First-principles data

VRu, slab model of the (110) surface, about 8 Å thick, with Fe for the outermost Ru | r2SCAN (remark: doubtful) | workfunction 4.49 eV
Pb4Cd2Se5Te (P-3m1, No. 164) | HSE06 | lattice parameter a 4.295 Å | unit cell dimension c 21.02 Å | ρ_calc 7.794 g cm⁻³ | mean nearest-neighbour (NN) spacing 3.011 Å | smallest interatomic separation 2.901 Å
InGa2AlO6 (R-3, No. 148) | r2SCAN | conduction-band effective mass 0.29 m₀
Ca3MgIn4 (P4/mmm) | PBEsol (remark: without LO-TO splitting) | highest-frequency Γ mode without LO–TO splitting 188 cm-1
Sc5Ru4Pt (P4/mmm, No. 123), (1 0 1) facet, 9.4 Å film | HSE06 | theoretical energy band gap 0.00 eV
Fe5Pt (R-3m, No. 166) | r2SCAN (remark: not the ground state) | formation energy from the elements 0.44 eV/atom
BaCa3Se4 (P4/mmm, No. 123), (1 1 0) facet, 6.1 Å film | r2SCAN | conduction band minimum below the vacuum level 1.93 eV
HfPtS3Se (Pm), sheet, 2 layers | rVV10 | cleavage energy E_cl 0.43 J m⁻²